HSE06 on r2SCAN geometries gives SiGe (F-43m) with S on 3.12% of the Ge sites (7.3×10²⁰ cm⁻³) (ordered alloy, periodic array of neutral dopants, at the undoped r2SCAN lattice, site symmetry -43m, no spin-orbit coupling) (remark: not checked against measurements; another form is close in energy, and other methods may prefer it; its carriers are neither clearly free nor bound) a L-valley energy relative to the conduction band minimum in the undoped host of 0.427 eV.
TASK on r2SCAN geometries predicts that SiGe (F-43m) with Mg on 6.25% of the Si sites (1.5×10²¹ cm⁻³) (ordered alloy, periodic array of neutral dopants, at the undoped r2SCAN lattice, no spin-orbit coupling) (remark: not checked against measurements) has a L-valley energy relative to the conduction band minimum in the undoped host of 0.541 eV.
LAK on r2SCAN geometries gives AlSb (F-43m) at a substitutional C doping level of 2.7×10²⁰ cm⁻³ (Al-site dopant fraction x = 1.56%) (periodic array of neutral dopants, at the undoped r2SCAN+rVV10 lattice, no spin-orbit coupling) (remark: not checked against measurements) a L-valley energy relative to the conduction band minimum in the undoped host of 0.216 eV, a change with doping in the height of the L valley above the conduction band edge of 0.004 eV, a height of the zone-center valley above the bottom of the conduction band in the pure host of 0.706 eV and a Gamma-valley energy shift with respect to the CB edge due to doping of 0.002 eV.
LAK on r2SCAN geometries predicts that AlSb (F-43m) at a substitutional O doping level of 5.4×10²⁰ cm⁻³ (Sb-site dopant fraction x = 3.12%) (periodic array of neutral dopants, at the undoped r2SCAN+rVV10 lattice, site symmetry 3m, no spin-orbit coupling) (remark: not checked against measurements) has a L-valley energy relative to the conduction band minimum in the undoped host of 0.216 eV, a change with doping in the height of the L valley above the conduction band edge of 0.023 eV and a height of the zone-center valley above the bottom of the conduction band in the pure host of 0.705 eV.
TASK on r2SCAN geometries predicts that bulk AlSb (F-43m) in which Ge substitutes for 6.25% of the Sb (N_Ge = 1.1×10²¹ cm⁻³) (periodic array of neutral dopants, at the undoped r2SCAN+rVV10 lattice, no spin-orbit coupling) (remark: not checked against measurements) has a L-valley energy relative to the conduction band minimum in the undoped host of 0.373 eV, a change with doping in the height of the L valley above the conduction band edge of -0.014 eV, a height of the zone-center valley above the bottom of the conduction band in the pure host of 0.956 eV and a Gamma-valley energy shift with respect to the CB edge due to doping of -0.052 eV.
r2SCAN predicts that bulk ZnTe (F-43m) in which Li substitutes for 6.25% of the Zn (N_Li = 1.1×10²¹ cm⁻³) (periodic array of neutral dopants, at the undoped r2SCAN+rVV10 lattice, no spin-orbit coupling) (remark: not checked against measurements) has a L-valley energy relative to the conduction band minimum in the undoped host of 0.355 eV and a change with doping in the height of the L valley above the conduction band edge of -0.037 eV.
r2SCAN gives AlSb (F-43m) with Ge on 1.56% of the Sb sites (2.7×10²⁰ cm⁻³) (periodic array of neutral dopants, at the undoped r2SCAN+rVV10 lattice, no spin-orbit coupling) (remark: not checked against measurements) a L-valley energy relative to the conduction band minimum in the undoped host of 0.229 eV, a change with doping in the height of the L valley above the conduction band edge of -0.005 eV, a height of the zone-center valley above the bottom of the conduction band in the pure host of 0.626 eV and a Gamma-valley energy shift with respect to the CB edge due to doping of -0.016 eV.